Simulation summary

Formula	Space group	System	Method	Surface energy [J/m2]
LaSc₅Zn₄	P4/mmm	(1 1 0) surface plane, 4.7 Å thick film	DFT (r2SCAN)	1.26
AlB₅N₆	C2	(1 0 0) surface plane, 4.0 Å thick film	hybrid DFT (HSE06)	2.62